* amorphous SiO2 with a surface OH density of 4.1 nm⁻², band of the rock of CH3 bonded to Si (mixed with the motion of the slab's own bonds; antisymmetric Si-C stretch of CH3 bonded to Si; the 3rd highest in wavenumber of 3 such; one mode per cell) at the reacting site after the step O-H* + O-SiMe2(NMe2)* → (O)2SiMe2* + HNMe2 (earlier: SiMe2(NMe2)2 binds at O-H and loses NMe2 as HNMe2), 1.5 nm² cell: PBEsol (remark: not checked against measurements; one small patch, and a learned potential made the glass; the product may have lower forms; less sure, as it couples to atoms that were held) IR intensity per cell with the field normal to the surface 0.0 km/mol
* β-Si3N4(0001) covered with NH2 (6.0 nm⁻²) and NH (6.0 nm⁻²), band of the bend of NH bonded to two Si (the highest in wavenumber of 3 such; one mode per cell) at the reacting site after the step N-H* + SiMe3Cl → N-SiMe2Cl* + CH4, 1.5 nm² cell: r2SCAN+rVV10 (remark: not checked against measurements; the product may have lower forms) IR intensity per cell with the field normal to the surface 89 km/mol
* hydroxylated α-Al2O3(0001), with 15.3 bridging OH per nm², band of the bend of OH bonded to two Al (the 3rd highest in wavenumber of 4 such; 2 modes per cell) at the reacting site before the step O-H* + SiMe3Cl → O-SiMe3* + HCl, 1.4 nm² cell: r2SCAN+rVV10 (remark: not checked against measurements; less sure, as it couples to atoms that were held) IR intensity per cell with the field normal to the surface 4.2 km/mol
* 4H-SiC(0001), with one OH on each top Si atom, band of the torsion of CH3 bonded to Si (2 modes per cell) at the reacting site after the step O-H* + SiMe3(NMe2) → O-SiMe3* + HNMe2, 1.0 nm² cell: PBEsol (remark: not checked against measurements; an idealized termination; the product may have lower forms; less sure, as it couples to atoms that were held) IR intensity per cell with the field normal to the surface 0.2 km/mol
* H–Si(100)(2×1) with one Si–H bond per dimer atom, band of the symmetric Si-Cl stretch of Cl bonded to Si (mixed with the Si-Si stretch of Si bonded to C, two Cl and Si; one mode per cell) at the reacting site after the step Si-H* + Si(nPr)Cl3 → Si-Si(nPr)Cl2* + HCl, 1.2 nm² cell: rev-vdW-DF2 (remark: not checked against measurements; the product may have lower forms) IR intensity per cell with the field normal to the surface 12 km/mol
* hydroxylated hexagonal La2O3(0001), with 10.0 OH per nm², band of the bend of OH bonded to three La (mixed with the skeletal bend at OH bonded to three La; antisymmetric La-O stretch of OH bonded to three La; the 6th highest in wavenumber of 6 such; 10 modes per cell), 1.2 nm² cell: PBEsol (remark: not checked against measurements; one of several forms of this termination; less sure, as it couples to atoms that were held; rough, from few k-points) IR band intensity per simulation cell (sum over both field directions parallel to the surface) 1000 km/mol
* clean Si0.5Ge0.5(001)-2×1, band of the bend of SiH bonded to two Cl and Si (the higher in wavenumber of 2 such; one mode per cell) at the reacting site after the step SiH2Cl2(g) → SiHCl2* + H* (at the two atoms of one dimer (bare Si and bare Si)), 2.5 nm² cell: PBEsol (remark: not checked against measurements; the product may have lower forms; rough, from few k-points) IR band intensity per simulation cell (sum over both field directions parallel to the surface) 51 km/mol
* OH-covered monoclinic HfO2(-111) (2.3 terminal OH nm⁻², 2.3 bridging OH nm⁻²), band of the rock of CH3 bonded to Si (the highest in wavenumber of 3 such; 3 modes per cell) at the reacting site after the step O-H* + SiMe3(NMe2) → O-SiMe3* + HNMe2, 1.3 nm² cell: PBEsol (remark: not checked against measurements; the product may have lower forms; rough, from few k-points) IR band intensity per simulation cell (sum over both field directions parallel to the surface) 340 km/mol
* diamond(111) with one C–H bond at each surface C atom, band of the C-H stretch of CH bonded to three C (4 modes per cell) at the reacting site before the step C-H* + SiMe3(NMe2) → C-SiMe3* + HNMe2, 0.9 nm² cell: PBEsol (remark: not checked against measurements) IR intensity per cell with the field normal to the surface 51 km/mol
* AlN(10-10) passivated with one NH2 group on every outermost Al and one H atom on every outermost N, band of the umbrella of CH3 bonded to Si (3 modes per cell) at the reacting site after the step N-H* + SiMe3(NMe2) → N-SiMe3* + HNMe2, 0.9 nm² cell: PBEsol (remark: not checked against measurements; the product may have lower forms) IR intensity per cell with the field normal to the surface 19 km/mol
* H–Ge(100)(2×1) with one Ge–H bond per dimer atom, band of the umbrella of CH3 bonded to C (mixed with the wag of CH2 bonded to C and N; 3 modes per cell) at the reacting site after the step Ge-H* + Hf(NEtMe)4 → Ge-Hf(NEtMe)3* + HNEtMe, 1.3 nm² cell: r2SCAN+rVV10 (remark: not checked against measurements; this method's intensities are noisy on Si and Ge, and weak ones by twofold or more; the product may have lower forms) IR intensity per cell with the field normal to the surface 15 km/mol
* pristine Ru(0001) slab, band of the rock of CH3 bonded to N (the 2nd highest in wavenumber of 3 such; one mode per cell) at the reacting site before the step NMe2* + H* → HNMe2 (earlier: HNMe2 dissociates at a bond to H), 1.0 nm² cell: PBEsol (remark: not checked against measurements) IR intensity per cell with the field normal to the surface 0.0 km/mol